Simulation summary

With DFT-HSE06, we obtain for orthorhombic Hg<sub>2</sub>CdMg<sub>2</sub>Te<sub>5</sub> in #20 a density of 5.745 g/cm³, a mean distance to the nearest neighbour of 2.815 Å, a lattice constant a of 6.538 Å, a lattice constant b of 32.45 Å and a lattice constant c of 6.540 Å.

Calculations on monoclinic PdSe<sub>2</sub> in #15 with optPBE-vdW yield a bulk modulus of 49 GPa.